First-principles data

ordered PbS0.6Te0.4 (space group R-3m, #166) by MACE-MPA-0 (machine-learned potential) => VRH shear modulus G 21.92 GPa, Young's modulus (Voigt–Reuss–Hill average) 56.25 GPa, second-order elastic constant C11 71.27 GPa, second-order elastic constant C12 25.48 GPa, second-order elastic constant C13 34.00 GPa, second-order elastic constant C33 59.82 GPa